Computed values

We ran DFT-PBEsol on VNiSi in P-62m (remark: not the ground state) and found that its frequency of the lowest Γ-point optical mode (negative values denote imaginary frequencies) is 173.9 cm⁻¹. When WGa8 in #139 is calculated with MACE-MPA-0 (machine-learned potential), the frequency of the lowest Γ-point optical mode (negative values denote imaginary frequencies) is -55.81 cm⁻¹. When ordered Sn0.5Ge0.25Si0.25N in #82 is calculated with PET-OMAD-S (machine-learned potential), the frequency of the lowest Γ-point optical mode (negative values denote imaginary frequencies) is -237.3 cm⁻¹. When Fe5Ni6Ge in #12 is calculated with DFT-PBEsol, the frequency of the lowest Γ-point optical mode (negative values denote imaginary frequencies) is 108.2 cm⁻¹.